DFT results

| crystal | space group | case | method | result | lab value |
|---|---|---|---|---|---|
| LiIn2SbO6 | Pmn21 | - | r2SCAN | magnetic moment 0.00 Bohr magnetons per atom | - |
| Cr2Se2IBr | Ama2 | - | r²SCAN+rVV10 | density ρ 5.28 g/cm3; energy of cohesion 3.46 eV per atom | - |
| Cs$_2$Hg$_3$Se$_4$ | Ibam, no. 72 | - | an optimally tuned hybrid (PBE-based, with a spin-orbit correction) | theoretical optimally tuned hybrid-functional separation between the lowest direct gap and the fundamental gap 0.00 eV | - |
| GeS$_2$ | P4$_2$/nmc, no. 137 | - | r²SCAN+D4 | magnetic moment 0.00 Bohr magnetons per atom | - |
| LiBiS2 | C2/m | - | r²SCAN+rVV10 | magnetic moment 0.00 Bohr magnetons per atom | - |
| ZnAlSbSe | Pmn2$_1$, no. 31 | - | HSE06 | magnetic moment 0.00 Bohr magnetons per atom | - |
| LiBeF$_3$ | C2/c, no. 15 | - | r²SCAN+rVV10 | magnetic moment 0.00 Bohr magnetons per atom | - |
| LiY3SiSe7 | P63 | - | r²SCAN+rVV10 | ε(0) 16.2 | - |
| Tl2La2SnTe5 | Cm | - | r2SCAN | ion-clamped dielectric constant 10.47 | - |
| K$_2$Be$_3$As$_3$ | P$\bar{6}$2m, no. 189 | - | r²SCAN+rVV10 | E$_f$ -0.31 eV per atom | - |
| Ca$_3$N | P$\bar{3}$m1, no. 164 | - | r2SCAN | bulk resistivity at room temperature 8.6 uOhm cm | - |
| alpha-Zn$_2$SiO$_4$ | - | - | r2SCAN | theoretical band gap 3.49 eV | band gap 5.4 eV (willemite) |
| AcAuSb$_2$ | P4/nmm, no. 129 | - | r²SCAN+rVV10 | density ρ 9.89 g/cm3; energy above the convex hull of competing phases 55 meV per atom; energy of cohesion 4.12 eV per atom; DOS(E$_F$) 0.25 per eV per atom | - |
| YPd$_2$Ga$_3$ | P6/mmm, no. 191 | - | LDA | density ρ 8.59 g/cm3; DOS(E$_F$) 0.33 per eV per atom | - |
| YbPtGe | Pnma, no. 62 | - | r2SCAN | E$_f$ -1.10 eV per atom | - |
| Na$_2$HfSe$_3$ | R$\bar{3}$, no. 148 | gap: G0W0 | G₀W₀@r²SCAN | theoretical G0W0 direct quasiparticle gap 3.26 eV | - |